Calculated properties

formula, symmetry, case, theory, remark, result, lab value
Sc-Pd-Au-In compound Sc6PdAuIn4, #139, -, r2SCAN, "doubtful: the k-mesh, or the interpolation on it, may be too coarse", unit-cell parameter a 4.734 Å; c 22.71 Å, -
Zr-Ni-Zn compound ZrNi2Zn3, #191, -, r2SCAN, -, unit-cell parameter a 4.877 Å; c 4.073 Å; density ρ 8.011 g/cm^3; average nearest-neighbor distance ⟨dNN⟩ 2.514 Å, -
Sr2Cu2SSeF2, P4mm, -, r2SCAN, -, unit-cell parameter a 3.991 Å; c 8.773 Å; density ρ 5.365 g/cm^3; average nearest-neighbor distance ⟨dNN⟩ 2.444 Å, -
sodium lithium telluride (NaLiTe), #189, -, PBEsol, -, unit-cell parameter a 7.411 Å; c 4.542 Å; density ρ 3.633 g/cm^3; average nearest-neighbor distance ⟨dNN⟩ 2.948 Å, -
RbLiTeCl6, #149, -, r2SCAN, -, unit-cell parameter a 6.644 Å; c 7.359 Å; density ρ 2.554 g/cm^3; average nearest-neighbor distance ⟨dNN⟩ 2.644 Å, -
SrLi2GeS2Se2, C2, -1% biaxial strain in the (001) plane, r2SCAN, -, unit-cell parameter a 10.28 Å; length of lattice vector b 6.661 Å; c 6.734 Å; density ρ 3.673 g/cm^3; average nearest-neighbor distance ⟨dNN⟩ 2.417 Å; minimum first-shell distance around Sr 3.133 Å, -
SrHOI, P63mc, -3% biaxial strain in the (0001) plane, r2SCAN, -, unit-cell parameter a 4.149 Å; c 11.70 Å; density ρ 4.409 g/cm^3; average nearest-neighbor distance ⟨dNN⟩ 1.866 Å; minimum first-shell distance around I 3.045 Å; longest center-to-vertex distance in the I coordination polyhedron 3.840 Å, -
SrPtCuZn, R3m, -, r2SCAN, -, unit-cell parameter a 4.341 Å; c 15.77 Å; density ρ 7.969 g/cm^3; average nearest-neighbor distance ⟨dNN⟩ 2.640 Å, -
Ti-Ru-Ni-Al compound TiRuNiAl, #216, -, r2SCAN, -, unit-cell parameter a 5.959 Å; density ρ 7.364 g/cm^3; average nearest-neighbor distance ⟨dNN⟩ 2.580 Å, -
niobium sulfide (NbS2), #166, 1.5 GPa, r²SCAN+D3(BJ), -, unit-cell parameter a 3.350 Å; c 17.74 Å; density ρ 4.536 g/cm^3; average nearest-neighbor distance ⟨dNN⟩ 2.466 Å; minimum first-shell distance around S 2.466 Å; longest center-to-vertex distance in the S coordination polyhedron 2.466 Å, "NbS2 (rhombohedral, R3m) at ambient pressure: density 4.4 g/cm³ (298 K)"
Zr-Ti-Ir compound ZrTiIr, #74, -, r2SCAN, -, unit-cell parameter a 5.375 Å; length of lattice vector b 5.508 Å; c 7.092 Å; density ρ 10.48 g/cm^3; average nearest-neighbor distance ⟨dNN⟩ 2.727 Å, -
V-Ru-Cd compound VRu2Cd, #225, 10 GPa, r2SCAN, -, unit-cell parameter a 6.085 Å; density ρ 10.77 g/cm^3; average nearest-neighbor distance ⟨dNN⟩ 2.635 Å; average distance from the Cd site to its 8 nearest neighbors 2.635 Å, -